Calculated properties

We ran r²SCAN+rVV10 on K3Mg2Cl6F (No. 139) and found that its energy separation between the two highest valence bands is 0.00 eV.
When K3PmSb2Te6 (No. 12) is calculated with r²SCAN+rVV10, the energy separation between the two highest valence bands is 0.14 eV.
We ran r²SCAN+rVV10 on C14H14BrFO (No. 1) and found that its energy separation between the two highest valence bands is 0.07 eV.
We ran r²SCAN on Hg2Sb2O7 (Fd-3m) and found that its energy separation between the two highest valence bands is 0.00 eV.
When C13H6F5N (No. 2) is calculated with r²SCAN+rVV10, the energy separation between the two highest valence bands is 0.00 eV.
We ran r²SCAN+rVV10 on As2TeSe2 (No. 166) and found that its energy separation between the two highest valence bands is 0.32 eV.
When BiAsO4 (No. 31) is calculated with r²SCAN, the energy separation between the two highest valence bands is 0.00 eV.
When Ca3Al2Sb4 (No. 15) is calculated with r²SCAN+rVV10, the energy separation between the two highest valence bands is 0.59 eV.
We ran r²SCAN on TlNbO4 (No. 13) and found that its energy separation between the two highest valence bands is 0.01 eV.
We ran r²SCAN+rVV10 on CsDy2Ag3Te5 (No. 63) and found that its energy separation between the two highest valence bands is 0.08 eV.
We ran r²SCAN+rVV10 on C6H11Cl5OZr (No. 2) and found that its energy separation between the two highest valence bands is 0.00 eV.
We ran r²SCAN+rVV10 on B2 KBr and found that its energy separation between the two highest valence bands is 1.08 eV.